Task: estimate the HSE result for the complex formed by interstitial N and Ta incorporated on the Hf sublattice in monoclinic hafnium oxide (charge +1, spin 1/2, about C1 symmetry, nucleus: Hf with 6 O at 2.03 to 2.24 Å and 1 N at 2.20 Å, 2.2 Å from the atom with the most spin) (remark: hardly checked against measurements for such a metal; this charge is never the stable one; the isotropic part lacks core polarization).
Answer: principal ¹⁷⁷Hf hyperfine value (smallest in size) 4.99 MHz, principal ¹⁷⁷Hf hyperfine value (middle in size) 5.62 MHz and principal ¹⁷⁷Hf hyperfine value (largest in size) 9.42 MHz